Computed values

formula  space group  system  method  result
ZrTi$_2$O  Cmmm  W incorporated on the Zr sublattice (14-fold site), 12.5% W  r²SCAN  density of states within about 0.4 eV of the Fermi level 0.689 states/eV per atom
ordered Cd$_{0.25}$Zn$_{0.75}$S$_{0.75}$Te$_{0.25}$  Cm  -  GGA-PBEsol  volume 22.7 Å³/atom
ordered TiSe$_{0.5}$S$_{0.5}$  Imm2  neutral interstitial H atom, 32-atom cell  GGA-PBE  density of states within about 0.4 eV of the Fermi level 0.369 states/eV per atom
In2S3  R-3c  (10-11) surface, 11.0 Å film  HSE06@PBE  electron affinity 5.33 eV